{"formula": "the reaction AlI2* + NiCl2* → AlClI2* + NiCl* on Al-terminated Ni2Al3(10-11)", "xc": "harmonic transition-state theory on optB88-vdW//rev-vdW-DF2", "remark": "the same calculation in rev-vdW-DF2 missed its lab check on barriers; close to its periodic image, so may depend on the cell's size; the barrier may be far too high, as the top wasn't joined to the reactant; no saddle, as the path falls straight to the products", "log10(k_f/s⁻¹) at 200 °C, per site at unit coverages": 6.4, "log10(k_f/s⁻¹) at 300 °C, per site at unit coverages": 7.4, "log10(k_f/s⁻¹) at 400 °C, per site at unit coverages": 8.1, "log₁₀(k_−1/s⁻¹), reverse step, per site with θ = 1 for each reacting adsorbate, T = 300 °C": 4.6}
{"formula": "reaction RuCp2* → Ru(Cp)* + (Cp)* on Al-terminated RuAl(100) precovered with 14.9 Al per nm²", "case": "simulation cell of 1.61 nm² in the surface plane", "xc": "harmonic transition-state theory on r2SCAN+rVV10//rev-vdW-DF2", "remark": "the same calculation in rev-vdW-DF2 missed its lab check on clean surfaces' barriers; the layer is metastable; DFT didn't follow the whole path; may be too fast, as any rise to the separated fragments isn't counted", "log10 of the forward rate coefficient in s⁻¹ at 200 °C": 11.9, "log10 of the forward rate coefficient in s⁻¹ at 300 °C": 12.1, "log10 of the forward rate coefficient in s⁻¹ at 400 °C": 12.2, "log10 of the reactive uptake coefficient per gas-surface collision at T = 300 °C": 0.0}
{"formula": "surface reaction Ir(acac)3(ads) → Ir(acac)2(ads) + acac(ads) on Ir(111) at an initial Si coverage of 7.4 nm⁻²", "case": "1.61 nm² cell, acac: acetylacetonate", "xc": "harmonic transition-state theory on RPBE//rev-vdW-DF2", "remark": "DFT didn't follow the whole path; may be too fast, as any rise to the separated fragments isn't counted", "log10 of the forward rate coefficient in s⁻¹ at 200 °C": 0.6, "log10 of the forward rate coefficient in s⁻¹ at 300 °C": 2.9, "log10 of the forward rate coefficient in s⁻¹ at 400 °C": 4.6, "log10 of the reactive uptake coefficient per gas-surface collision at T = 300 °C": -16.8}
{"formula": "reaction iPr-dad* → 2 CH3CH(CH3)NCH* on Al-terminated NiAl(100)", "case": "iPr-dad: 1,4-diisopropyl-1,4-diazabutadiene", "xc": "harmonic transition-state theory on r2SCAN+rVV10//rev-vdW-DF2", "remark": "the same calculation in rev-vdW-DF2 missed its lab check on barriers", "log10 of the forward rate coefficient in s⁻¹ at 200 °C": 4.2, "log10 of the forward rate coefficient in s⁻¹ at 300 °C": 5.8, "log10 of the forward rate coefficient in s⁻¹ at 400 °C": 7.0, "log₁₀(k_−1/s⁻¹), reverse step, per site with θ = 1 for each reacting adsorbate, T = 300 °C": -2.9, "log10 of the reactive uptake coefficient per gas-surface collision at T = 300 °C": 0.0}
{"formula": "formation of CH3CH(CH2)OH* and H* from CH3CH(CH3)OH* on the Mo(110) slab with EtCp preadsorbed at a surface density of 2.3 nm⁻²", "case": "simulation cell of 1.75 nm² in the surface plane", "xc": "harmonic transition-state theory on r2SCAN+rVV10//rev-vdW-DF2", "remark": "the same calculation in rev-vdW-DF2 missed its lab check on clean surfaces' barriers; may be too fast, as any rise to the separated fragments isn't counted", "log10 of the forward rate coefficient in s⁻¹ at 200 °C": 3.2, "log10 of the forward rate coefficient in s⁻¹ at 300 °C": 4.8, "log10 of the forward rate coefficient in s⁻¹ at 400 °C": 5.9, "log10 of the probability of reaction per impinging gas molecule at 300 °C, provided the layer does not block it": -6.3}
{"formula": "(CH3)2NNH2* dissociation to CH3N(CH2)NH2* + H* on PF3/Ru(0001) with 2.9 PF3 species/nm²", "case": "simulation cell of 1.02 nm² in the surface plane", "xc": "harmonic transition-state theory on rev-vdW-DF2", "remark": "this method missed its lab check on clean surfaces' barriers; may be too fast, as any rise to the separated fragments isn't counted", "log10 of the forward rate coefficient in s⁻¹ at 200 °C": 6.7, "log10 of the forward rate coefficient in s⁻¹ at 300 °C": 7.7, "log10 of the forward rate coefficient in s⁻¹ at 400 °C": 8.5}
{"formula": "loss of one H atom from adsorbed C2H6 to the W(110) surface, leaving C2H5* and H*", "xc": "harmonic transition-state theory on rev-vdW-DF2", "remark": "this method missed its lab check on barriers", "log10 of the forward rate coefficient in s⁻¹ at 200 °C": 6.4, "log10 of the forward rate coefficient in s⁻¹ at 300 °C": 7.3, "log10 of the forward rate coefficient in s⁻¹ at 400 °C": 8.0, "log₁₀(k_−1/s⁻¹), reverse step, per site with θ = 1 for each reacting adsorbate, T = 300 °C": 1.4, "log10 of the reactive uptake coefficient per gas-surface collision at T = 300 °C": -4.8}
{"formula": "the reaction Al(iPr-amd)(C2H5)2* → Al(iPr-amd)(C2H5)* + C2H5* on Al/Cu-terminated θ-CuAl2(101)", "case": "iPr-amd: N,N'-diisopropylacetamidinate", "xc": "harmonic transition-state theory on RPBE//rev-vdW-DF2", "remark": "the reactant is unbound in this method, so this means little", "log10 of the forward rate coefficient in s⁻¹ at 200 °C": 8.0, "log10 of the forward rate coefficient in s⁻¹ at 300 °C": 8.8, "log10 of the forward rate coefficient in s⁻¹ at 400 °C": 9.4}
{"formula": "the reaction HCOOH* → HCOO* + H* on Rh(211) precovered with 1.7 hfac per nm²", "case": "1.78 nm² cell, hfac: hexafluoroacetylacetonate", "xc": "harmonic transition-state theory on rev-vdW-DF2", "remark": "this method missed its lab check on clean surfaces' barriers; the layer has a lower arrangement that the search missed; the search may have missed a lower arrangement of the layer", "log10 of the forward rate coefficient in s⁻¹ at 200 °C": 9.3, "log10 of the forward rate coefficient in s⁻¹ at 300 °C": 10.0, "log10 of the forward rate coefficient in s⁻¹ at 400 °C": 10.5, "log₁₀(k_−1/s⁻¹), reverse step, per site with θ = 1 for each reacting adsorbate, T = 300 °C": 2.8}
{"formula": "SiIN(CH3)2* → SiN(CH3)2* + I* on the Mo/Si-terminated (110) surface of tetragonal MoSi2", "xc": "harmonic transition-state theory on optB88-vdW//rev-vdW-DF2", "remark": "the same calculation in rev-vdW-DF2 missed its lab check on barriers; an adsorbate has partly split; the saddle has no imaginary mode on a rigid slab", "log10 of the forward rate coefficient in s⁻¹ at 200 °C": 12.7, "log10 of the forward rate coefficient in s⁻¹ at 300 °C": 13.0, "log10 of the forward rate coefficient in s⁻¹ at 400 °C": 13.1}
{"formula": "the reaction NiCp(NO)* → Ni(Cp)* + NO* on Ni-terminated δ-Ni2Si(100) (axes b < a < c) precovered with 13.4 Si per nm²", "case": "1.05 nm² cell", "xc": "harmonic transition-state theory on r2SCAN+rVV10//rev-vdW-DF2", "remark": "the same calculation in rev-vdW-DF2 missed its lab check on clean surfaces' barriers; an adsorbed state may be short-lived; may be too fast, as any rise to the separated fragments isn't counted", "log10 of the forward rate coefficient in s⁻¹ at 200 °C": 5.2, "log10 of the forward rate coefficient in s⁻¹ at 300 °C": 6.6, "log10 of the forward rate coefficient in s⁻¹ at 400 °C": 7.5}
{"formula": "reaction SiH3Cl* → SiH2Cl* + H* on Si-terminated PtSi(011) (axes b < a < c) precovered with 3.8 CH2CHCH2 per nm²", "case": "simulation cell of 1.58 nm² in the surface plane", "xc": "harmonic transition-state theory on r2SCAN+rVV10//rev-vdW-DF2", "remark": "the same calculation in rev-vdW-DF2 missed its lab check on clean surfaces' barriers", "log10 of the forward rate coefficient in s⁻¹ at 200 °C": 2.0, "log10 of the forward rate coefficient in s⁻¹ at 300 °C": 3.6, "log10 of the forward rate coefficient in s⁻¹ at 400 °C": 4.7, "log₁₀(k_−1/s⁻¹), reverse step, per site with θ = 1 for each reacting adsorbate, T = 300 °C": 0.6, "log10 of the probability of reaction per impinging gas molecule at 300 °C, provided the layer does not block it": -8.4}
{"formula": "elementary step Co(Me-amd)(ads) → Co(ads) + Me-amd(ads) on Co/Si-terminated CoSi2(110)", "case": "Me-amd: N,N'-dimethylacetamidinate", "xc": "harmonic transition-state theory on optB88-vdW//rev-vdW-DF2", "remark": "the same calculation in rev-vdW-DF2 missed its lab check on barriers", "log10 of the forward rate coefficient in s⁻¹ at 200 °C": 7.7, "log10 of the forward rate coefficient in s⁻¹ at 300 °C": 8.6, "log10 of the forward rate coefficient in s⁻¹ at 400 °C": 9.2, "log₁₀(k_−1/s⁻¹), reverse step, per site with θ = 1 for each reacting adsorbate, T = 300 °C": 4.3}
{"formula": "reaction Ni(iPr-amd)2* + H* → Ni(iPr-amd)* + HiPr-amd* on Si-terminated NiSi2(111)", "case": "HiPr-amd: N,N'-diisopropylacetamidine, iPr-amd: N,N'-diisopropylacetamidinate", "xc": "harmonic transition-state theory on r2SCAN+rVV10//rev-vdW-DF2", "remark": "the same calculation in rev-vdW-DF2 missed its lab check on barriers; the path may rise further; only an estimate, as no saddle converged", "log10(k_f/s⁻¹) at 200 °C, per site at unit coverages": -4.3, "log10(k_f/s⁻¹) at 300 °C, per site at unit coverages": -1.4, "log10(k_f/s⁻¹) at 400 °C, per site at unit coverages": 0.7, "log₁₀(k_−1/s⁻¹), reverse step, per site with θ = 1 for each reacting adsorbate, T = 300 °C": -16.4}
{"formula": "the reaction CoCl2* → CoCl* + Cl* on Al/Co-terminated CoAl(110) precovered with 14.3 Al per nm²", "case": "0.91 nm² cell", "xc": "harmonic transition-state theory on rev-vdW-DF2", "remark": "this method missed its lab check on clean surfaces' barriers; an adsorbed state may be short-lived; it may split as it lands", "log10 of the forward rate coefficient in s⁻¹ at 200 °C": 9.8, "log10 of the forward rate coefficient in s⁻¹ at 300 °C": 10.3, "log10 of the forward rate coefficient in s⁻¹ at 400 °C": 10.6}
{"formula": "*Hf(NH2)F → *Hf(NH2) + *F on the Hf/N-terminated HfN(100) facet", "xc": "harmonic transition-state theory on r2SCAN+rVV10//rev-vdW-DF2", "remark": "the same calculation in rev-vdW-DF2 missed its lab check on barriers", "log10 of the forward rate coefficient in s⁻¹ at 200 °C": -5.4, "log10 of the forward rate coefficient in s⁻¹ at 300 °C": -2.2, "log10 of the forward rate coefficient in s⁻¹ at 400 °C": 0.0, "log₁₀(k_−1/s⁻¹), reverse step, per site with θ = 1 for each reacting adsorbate, T = 300 °C": 5.2}
{"formula": "reaction Ti(N(CH3)2)3(Cp)* → Ti(cyclo[CCHCHCHCH])(N(CH3)2)3* + H* on Si-terminated C54-TiSi2(111) precovered with 4.4 I per nm²", "case": "simulation cell of 1.82 nm² in the surface plane", "xc": "harmonic transition-state theory on rev-vdW-DF2", "remark": "this method missed its lab check on clean surfaces' barriers; the layer rearranges into a higher form than its reference, and a lower one may exist; may be too fast, as any rise to the separated fragments isn't counted", "log10 of the forward rate coefficient in s⁻¹ at 200 °C": 0.4, "log10 of the forward rate coefficient in s⁻¹ at 300 °C": 2.1, "log10 of the forward rate coefficient in s⁻¹ at 400 °C": 3.4, "log10 of the probability of reaction per impinging gas molecule at 300 °C, provided the layer does not block it": -11.4}
{"formula": "reaction Al(N(CH3)2)3* → Al(N(CH3)2)2* + N(CH3)2* on Al/Sc-terminated Al3Sc(111) precovered with 2.0 Me-amd per nm²", "case": "2.03 nm² cell, Me-amd: N,N'-dimethylacetamidinate", "xc": "harmonic transition-state theory on RPBE//rev-vdW-DF2", "remark": "may be too fast, as any rise to the separated fragments isn't counted; the reactant is unbound in this method, so this means little", "log10 of the forward rate coefficient in s⁻¹ at 200 °C": 5.2, "log10 of the forward rate coefficient in s⁻¹ at 300 °C": 6.6, "log10 of the forward rate coefficient in s⁻¹ at 400 °C": 7.6}
{"formula": "reaction HN(CH3)2* → N(CH3)2* + H* on Al-terminated γ-TiAl(110) precovered with 8.8 C per nm²", "case": "simulation cell of 1.37 nm² in the surface plane", "xc": "harmonic transition-state theory on RPBE//rev-vdW-DF2", "remark": "the surface itself rearranges; the layer rearranges into a lower form than its reference; the layer has a lower arrangement that the search missed; counts from the reactant's rearranged layer; may include a further rebuilding of the surface; the layer is metastable", "log10 of the forward rate coefficient in s⁻¹ at 200 °C": 9.7, "log10 of the forward rate coefficient in s⁻¹ at 300 °C": 10.3, "log10 of the forward rate coefficient in s⁻¹ at 400 °C": 10.7}
{"formula": "the reaction Cu(acac)* → Cu(CH3C(O)CHC(CH2)O)* + H* on Al/Cu-terminated η2-CuAl(001) (axes b < c < a)", "case": "acac: acetylacetonate", "xc": "harmonic transition-state theory on r2SCAN+rVV10//rev-vdW-DF2", "remark": "the same calculation in rev-vdW-DF2 missed its lab check on barriers", "log10 of the forward rate coefficient in s⁻¹ at 200 °C": 3.4, "log10 of the forward rate coefficient in s⁻¹ at 300 °C": 5.1, "log10 of the forward rate coefficient in s⁻¹ at 400 °C": 6.3, "log₁₀(k_−1/s⁻¹), reverse step, per site with θ = 1 for each reacting adsorbate, T = 300 °C": 1.2}
{"formula": "reaction Ni(CH2CHCH2)(Cp)* → Ni(CH2CHCH)(Cp)* + H* on Ni/Si-terminated NiSi(111) precovered with 5.2 Cl per nm²", "case": "simulation cell of 1.16 nm² in the surface plane", "xc": "harmonic transition-state theory on r2SCAN+rVV10//rev-vdW-DF2", "remark": "the same calculation in rev-vdW-DF2 missed its lab check on clean surfaces' barriers; the layer rearranges into a higher form than its reference, and a lower one may exist; the search may have missed a lower arrangement of the layer; the barrier may be too low, as DFT didn't follow the whole path; may be too fast, as any rise to the separated fragments isn't counted", "log10 of the forward rate coefficient in s⁻¹ at 200 °C": 6.4, "log10 of the forward rate coefficient in s⁻¹ at 300 °C": 7.3, "log10 of the forward rate coefficient in s⁻¹ at 400 °C": 7.9}